DFT results

Pt self-adatom on Pt(111) in the presence of 0.25 ML Cl by DFT (PBEsol) (remark: the same calculation in r2SCAN+rVV10 missed its lab check on metal adatoms; the adatom is metastable, as it's lower once it enters or rearranges the surface; the clean slab's structure differs between functionals; the added element's arrangement is assumed) => adatom binding energy relative to the free atom (negative = bound) -6.146 eV